[MACE-MPA-0 (machine-learned potential)] LiSbAs2 (I-42d) (remark: without LO-TO splitting): ω_max(Γ) = 391 1/cm
[r2SCAN] MoPt2 (Immm), [100] axis strained uniaxially by -1% (remark: without LO-TO splitting): ω_max(Γ) = 180 1/cm
[PET-OMat-S (machine-learned potential)] Cs2ZnO2 (I4/mmm) (remark: without LO-TO splitting): ω_max(Γ) = 724 1/cm
[r2SCAN] MgZrZn (P4/nmm), (001) biaxial strain, ε = +3.6% (remark: without LO-TO splitting): ω_max(Γ) = 261 1/cm
[HSE06] ordered CsNa0.5Li0.5Te0.25Se0.75 (Fmm2), at 6 GPa (remark: without LO-TO splitting): ω_max(Γ) = 349 1/cm
[MACE-MPA-0 (machine-learned potential)] Mo2Ag2Cu (I4mm), [001] axis strained uniaxially by +0.8% (remark: without LO-TO splitting): ω_max(Γ) = 191 1/cm
[PBEsol] Mg2HfGeSe6 (R3) (remark: without LO-TO splitting): ω_max(Γ) = 243 1/cm
[PBEsol] ScPdSn (F-43m) (remark: without LO-TO splitting): ω_max(Γ) = 209 1/cm
[SG4] Sr3CaSe8 (P2) (remark: without LO-TO splitting): ω_max(Γ) = 232 1/cm
[MACE-MPA-0 (machine-learned potential)] BaCrF6 (R-3m), -1% biaxial strain in the (0001) plane (remark: without LO-TO splitting): ω_max(Γ) = 554 1/cm
[HSE06] CaBi2 (P2_1/m), cell parameters taken from CaSb2 (remark: doubtful: a control may not isolate what it is meant to, or may not be quite as described; without LO-TO splitting): ω_max(Γ) = 194 1/cm
[r2SCAN] HfTaNi4Si4 (Cmmm) (remark: without LO-TO splitting): ω_max(Γ) = 545 1/cm